Compound	Space group	System	Theory	Remark	Result	experiment
BaCdOSe	Pm, monoclinic	-	r2SCAN	-	formation energy per atom -1.74 eV atom⁻¹	-
orthorhombic magnesium germanium nitride	-	(010) face, 13.3 Å thick	PBE	-	VBM depth below vacuum 5.46 eV	-
GaPSe$_{4}$	I$\bar{4}$, tetragonal	(100) face, 12.0 Å thick	HSE06@PBE	-	computed minimum direct band gap 2.262 eV	-
AgTaO$_{3}$ (silver tantalate)	R$\bar{3}$c, rhombohedral	-	LDA	-	computed electronic band gap 1.66 eV	-
monoclinic zirconium dioxide	P2$_{1}$/c, monoclinic	(010) face, 7.9 Å thick	LDA	-	electron affinity (EA) 1.42 eV	ZrO2 (phase not stated): electron affinity 2.07 eV
Al$_{2}$AsGaP$_{2}$	P3m1, trigonal	neutral Al vacancy defect (next to 4 P), supercell size: 24 atoms	HSE06	doubtful: the moment doesn't fit the electron count, so bands are partly filled on this k-mesh	computed widest DOS gap near the Fermi level E$_{F}$ 1.167 eV; computed gap between the highest occupied and lowest unoccupied levels 0.000 eV; net spin magnetisation per cell 1.5 μ_B; highest spin magnetic moment among all atomic sites 0.263 μ_B	-
Ge$_{2}$Se$_{2}$SnTe	P3m1, trigonal	(11$\bar{2}$0) face, 6.2 Å thick	r2SCAN	-	electron affinity (EA) 4.23 eV	-
chalcopyrite MgSiN2	I-42d	(110) surface, 6.5 Å film	MACE-MPA-0 (machine-learned potential)	-	specific surface energy 2.22 J/m^2	-
ZrLi	P4/nmm	(100) surface, 6.0 Å film	r2SCAN	-	electronic DOS in a window of about ±0.2 eV centered on the Fermi energy 1.068 states/eV per atom	-
C$_{3}$Si$_{2}$Sn	Imm2, orthorhombic	B on the C site (4-fold site), 1/15 substitution	LDA	doubtful	net spin magnetisation per cell 0.481 μ_B; highest spin magnetic moment among all atomic sites 0.168 μ_B	-
AsFe$_{2}$I	P4mm, tetragonal	two-dimensional (2D) nanosheet, number of layers: 2	LDA	-	electronic DOS in a window of about ±0.2 eV centered on the Fermi energy 0.641 states/eV per atom; DOS spin polarization near E$_{F}$ 5.60 %; highest spin magnetic moment among all atomic sites 2.283 μ_B	-
GaAlP2	P-4m2	Si substituting for Ga, 1 in 8	PBE+D3(BJ)-ATM	doubtful	substitution energy E$_{sub}$ 1.33 eV	-
Ga4Te2SeS	P3m1	neutral Te vacancy (site 1 of 2), 32-atom cell	PBE+D3(BJ)	-	average outward breathing displacement of the defect's nearest neighbours -0.290 Å; maximum displacement of a host atom from its unrelaxed position 0.307 Å	-
theta-Al2O3	C2/m	(100) surface, 5.8 Å film	PBE	-	avg. NN distance r$_{NN}$ 1.796 Å; slab thickness between the outermost nuclei 3.922 Å; shortest interatomic distance 1.777 Å	-
PtS$_{2}$Se$_{2}$Sn	P2/m, monoclinic	two-dimensional (2D) nanosheet, 1L nanosheet	LDA	-	electron affinity (EA) 5.02 eV	-
ordered Ge$_{0.625}$Si$_{0.375}$	R3m, rhombohedral	-	PBEsol	-	lattice parameter a 3.943 Å; c-axis length 77.19 Å	-
CNZr$_{2}$	P4/mmm, tetragonal	-	PBE	-	electronic DOS in a window of about ±0.4 eV centered on the Fermi energy 0.236 states/eV per atom	-
B$_{2}$CSe	R3m, rhombohedral	two-dimensional (2D) nanosheet, 1L nanosheet	PBE	-	CBM effective mass 0.44 m₀	-
diamond-cubic germanium	-	(001) face, H-terminated 12.8 Å slab	r2SCAN+D3(BJ)	-	electron affinity (EA) 3.45 eV	-
MoRuSi	F$\bar{4}$3m, cubic	(110) face, 10.2 Å thick	r2SCAN+rVV10	-	work function Φ 4.45 eV	-
NbS$_{5}$Se$_{3}$W$_{3}$	Cm, monoclinic	two-dimensional (2D) nanosheet, number of layers: 2	PBE+D3(BJ)	-	avg. NN distance r$_{NN}$ 2.448 Å; thickness between the outermost atoms 9.581 Å; average interlayer spacing 6.096 Å	-
matlockite-type BaFI	P4/nmm	S substituting for I, 1 in 8	PBE	-	net spin magnetisation per cell 1 μ_B; highest spin magnetic moment among all atomic sites 0.772 μ_B	-
AlAs$_{5}$Ga$_{5}$P	Pm, monoclinic	neutral Al-on-Ga antisite defect (site 2 of 5), relative to the pure elements, supercell of 24 atoms	PBE+D3(BJ)	doubtful: it includes the strain energy of another functional's geometry	defect formation energy -0.25 eV	-
MgGa$_{2}$O$_{4}$ (magnesium gallate)	I4$_{1}$/amd, tetragonal	Cu on the Mg site, 1/4 substitution	PBE	-	lattice parameter a 5.986 Å; c-axis length 8.442 Å; mean distance between the dopant and its 4 nearest neighbours 2.000 Å; ΔV$_{atom}$/V$_{atom}$ 0.041 %	-
Heusler AlCo$_{2}$Ti	Fm$\bar{3}$m, cubic	-	RPBE	-	computed electronic band gap 0.00 eV	-
half-Heusler MnPtSb	-	(110) face, 4.4 Å thick	PBE	-	total magnetic moment per atom 1.38 μB per atom	-
Si$_{4}$Sn$_{3}$	R3m, rhombohedral	-	MACE-MPA-0 (machine-learned potential)	-	elastic constant C$_{44}$ 23.93 GPa	-
CsOs2O6	I41/amd	H substituting for O, 1 in 24	r2SCAN	doubtful: the average over energy may be far from the value at the Fermi level itself, and can even change the other way	electronic DOS in a window of about ±0.4 eV centered on the Fermi energy 0.533 states/eV per atom	-
ZrS (zirconium monosulfide)	-	film, in (110) orientation,, thickness ~8 Å, P replacing the outermost S atoms	PBE	-	electronic DOS in a window of about ±0.2 eV centered on the Fermi energy 0.537 states/eV per atom	-
NbW3Se8	Pmm2	-	r2SCAN+D3(BJ)	-	formation energy per atom -0.70 eV atom⁻¹	-
2H-copper indium oxide	-	-	PBEsol	-	formation energy per atom -1.19 eV atom⁻¹	-
ordered Hf$_{0.5}$Zr$_{0.5}$C	R$\bar{3}$m, rhombohedral	(10$\bar{1}$0) face, 5.7 Å thick	PBEsol	-	work function Φ 3.95 eV	-